Simulation summary

Crystal & Symmetry & System & Method & Remark & Result \\
\hline
rutile SnO$_2$ & - & platinum on the tin site, 1 out of 8 & HSE & doubtful: it includes the strain energy of another functional's geometry & ΔE$_{sub}$ 3.71 eV \\
Zr$_4$NbC$_5$ & R$\bar{3}$m & neutral carbon monovacancy (site 2 of 3), 30-atom simulation cell, with respect to the elemental phases & HSE & doubtful: it includes the strain energy of another functional's geometry & formation energy 0.90 eV \\
YFBr2 & P63/mmc & sheet, 3 layers & MACE-MPA-0+D3(BJ) (machine-learned potential) & - & cleaving energy 0.21 J m-2 \\
TaW$_3$Mo$_2$N$_6$ & P3m1 & chromium on the molybdenum site (site 1 of 2), with 25% chromium & r²SCAN & - & average DOS within approximately ±0.4 eV of the Fermi level 0.585 states/eV per atom; spin polarization ratio near the Fermi energy 2.72 %; net μ$_{spin}$ per cell 2.333 μB; largest local magnetic moment (spin contribution) 2.222 μB \\
Sc$_2$Rh$_6$B & Fm$\bar{3}$m & neutral scandium-on-rhodium antisite defect, 36-atom simulation cell, with respect to the elemental phases & GGA-PBEsol & - & formation energy -0.03 eV \\
HfIrGe & P6$_3$mc & - & r²SCAN & - & lattice parameter a 4.249 angstrom; c-axis length 6.588 angstrom \\
Mg$_{12}$In$_3$Bi & P4/mmm & neutral interstitial carbon atom, 32-atom simulation cell, with respect to the elemental phases & optB86b-vdW & doubtful: it includes the strain energy of another functional's geometry & formation energy 0.35 eV \\
(100) TaW$_4$Mo$_4$ surface & I4/mmm & 4.7 Å thick film & HSE & - & WF 3.81 eV \\